Computed values

formula & symmetry & system & method & atomic volume [Å3/atom] \\
\hline
Ni$_{6}$SiGa & P4/mmm & - & TM & 10.7 \\
zincblende SiGe & - & +1.5% uniaxial strain along [110] & hybrid DFT (HSE06) & 21.6 \\